Simulation summary

Crystal, Symmetry, Case, Functional, "S (300 K, doping 1e+18 cm⁻³) [μV/K]", "S (300 K, doping 1e+19 cm⁻³) [μV/K]", "S (300 K, doping 1e+20 cm⁻³) [μV/K]", "S (300 K, doping 1e+21 cm⁻³) [μV/K]"
IrSbAs, P21/c, holes, HSE06 with spin–orbit coupling, 523, 328, 153, 53